Computed values

Within PET-OMat-S (machine-learned potential), La2BiTe (Cmme) (+1.5% biaxial strain in the (001) plane, other dimensions held) is found to have an energy relative to the unstrained cell of 5.416 meV/atom and a mean in-plane stress, positive in tension of 1.602 GPa.
Within PET-OMat-S (machine-learned potential), Fe$_7$Pt (Cmmm, #65) (biaxially strained by -2% in the (010) plane) is found to have an energy relative to the unstrained cell of 10.60 meV/atom and a mean in-plane stress, positive in tension of -7.152 GPa.
Within CAM-B3LYP, stannite CZGeSe (biaxially strained by +2% in the (100) plane, cell otherwise fixed) is found to have an energy relative to the unstrained cell of 7.482 meV/atom and a mean in-plane stress, positive in tension of 2.611 GPa.
Within SevenNet-0 (machine-learned potential), Pt2In3 (P-3m1) (-2% uniaxial strain along [11-20]) is found to have an energy relative to the unstrained cell of 1.539 meV/atom and a uniaxial stress, positive in tension of -1.132 GPa.